{"compound": "Ba2 La1 O6 W1", "space_group": "C2/m", "method": "r²SCAN+U shifted to the HSE06 gap", "refractive index in the long-wavelength limit": 2.18, "clamped-ion dielectric permittivity ε(∞)": 4.77, "refractive index at 589 nm": 2.30, "optical birefringence (λ → ∞)": 0.039, "Δn at 589 nm": 0.101, "lowest photon energy with direct absorption coefficient α_dir ≥ 1 μm⁻¹ [eV]": 2.54}
{"compound": "Au1 I5", "space_group": "C2/c", "method": "r²SCAN+rVV10", "calculated bandgap [eV]": 0.70}